DFT results

| Compound | System | Theory | Remark | Thermochemical threshold at 0 K [eV] |
|---|---|---|---|---|
| dissociative attachment process e + RuCl2(NH2) → Cl + RuCl(NH2)⁻ in the gas phase | - | ωB97M-V//ωB97X-D3(BJ) | not checked against measurements | 1.13 |
| H atom elimination from WHF<sub>3</sub> upon gas-phase electron capture to leave the WF<sub>3</sub>⁻ anion | - | B2GP-PLYP-D3(BJ)//ωB97X-D3(BJ) | not checked against measurements | 1.55 |
| dissociative attachment process e + RuCl3Br → Br + RuCl3⁻ in the gas phase | - | r2SCAN-D4//ωB97X-D3(BJ) | not checked against measurements; a ground state's spin is unsure | -1.22 |
| dissociative electron attachment to gas-phase YCl<sub>2</sub>(SH) producing YCl<sub>2</sub>⁻ and SH | - | r2SCAN-D4//ωB97X-D3(BJ) | not checked against measurements | 2.81 |
| the gas-phase dissociative ionization e⁻ + In(OMe) → In + OCH3⁺ (rearranged) + 2 e⁻ | - | ωB97M-V//ωB97X-D3(BJ) | not checked against measurements | 10.53 |
| gas-phase ion-pair formation e⁻ + EtNH2 → CH2NH2⁺ + CH3⁻ + e⁻ | parent molecule: ethylamine | PBE0-D3(BJ)//ωB97X-D3(BJ) | not checked against measurements | 9.83 |
| the gas-phase dissociative electron attachment e⁻ + SiF(SH) → Si(SH) + F⁻ | - | r2SCAN-D4//ωB97X-D3(BJ) | not checked against measurements | 2.72 |
| the gas-phase dissociative electron attachment e⁻ + AgCl → Ag⁻ + Cl | - | PBE0-D3(BJ)//ωB97X-D3(BJ) | not checked against measurements | 1.98 |
| the gas-phase dissociative ionization e⁻ + NbCl5 → NbCl4 + Cl⁺ + 2 e⁻ | - | r2SCAN-D4//ωB97X-D3(BJ) | not checked against measurements | 16.14 |
| dissociative electron attachment to gas-phase RuCl(CO)<sub>4</sub> producing RuCl(CO)<sub>3</sub>⁻ and CO | - | PBE0-D3(BJ)//ωB97X-D3(BJ) | not checked against measurements | -1.64 |
| H atom elimination from ScH<sub>2</sub> upon gas-phase electron capture to leave the ScH⁻ anion | - | B2GP-PLYP-D3(BJ)//ωB97X-D3(BJ) | not checked against measurements | 2.07 |
| the gas-phase dissociative electron attachment e⁻ + MoCpMe(CO) → MoMe(CO) + Cp⁻ | - | r2SCAN-D4//ωB97X-D3(BJ) | not checked against measurements; a ground state's spin is unsure | 2.12 |
| the gas-phase dissociative electron attachment e⁻ + BHEt → BH + C2H5⁻ | - | B2GP-PLYP-D3(BJ)//ωB97X-D3(BJ) | not checked against measurements | 3.83 |
| gas-phase dissociative ionization e⁻ + Si(NH2)(NMe2)3 → Si(NMe2)3⁺ + NH2 + 2 e⁻ | - | PBE0-D3(BJ)//ωB97X-D3(BJ) | not checked against measurements | 9.52 |
| gas-phase dissociative electron attachment e⁻ + V(NEtMe)3 → V(NEtMe)2 + NEtMe⁻ | - | r2SCAN-D4//ωB97X-D3(BJ) | not checked against measurements | 2.62 |
| the gas-phase dissociative ionization e⁻ + c-C6H12 → C6H11⁺ (SMILES [CH]1CCCCC1) + H + 2 e⁻ | parent molecule: cyclohexane | PBE0-D3(BJ)//ωB97X-D3(BJ) | - | 11.01 |
| the gas-phase ion-pair formation e⁻ + GaMe3(CO) → GaMe3⁻ + CO⁺ + e⁻ | - | r2SCAN-D4//ωB97X-D3(BJ) | not checked against measurements | 14.08 |
| gas-phase electron-impact dissociative ionization NbF<sub>2</sub> + e⁻ → F⁺ + NbF + 2e⁻ | - | CCSD(T)//ωB97X-D3(BJ) | not checked against measurements | 24.04 |
| the gas-phase ion-pair formation e⁻ + GeOCl → GeO⁺ + Cl⁻ + e⁻ | - | PBE0-D3(BJ)//ωB97X-D3(BJ) | not checked against measurements | 8.79 |
| S atom elimination from WOS<sub>2</sub> upon gas-phase electron capture to leave the WOS⁻ anion | - | PBE0-D3(BJ)//ωB97X-D3(BJ) | not checked against measurements | 2.36 |
| the gas-phase dissociative ionization e⁻ + GaMe3(OH2) → GaMe2(OH2) + CH3⁺ + 2 e⁻ | - | CCSD(T)//ωB97X-D3(BJ) | not checked against measurements | 13.17 |
| gas-phase dissociative ionization e⁻ + Si(NMe2)2(OH) → Si(NMe2)2⁺ + OH + 2 e⁻ | - | r2SCAN-D4//ωB97X-D3(BJ) | not checked against measurements | 10.83 |
| gas-phase dissociative electron attachment e⁻ + Al(OiPr)3 → Al(OiPr)2⁻ + OiPr | - | ωB97M-V//ωB97X-D3(BJ) | not checked against measurements | 3.42 |
| dissociative electron attachment to gas-phase GaO(OH) producing GaO⁻ and OH | - | B2GP-PLYP-D3(BJ)//ωB97X-D3(BJ) | not checked against measurements | 1.23 |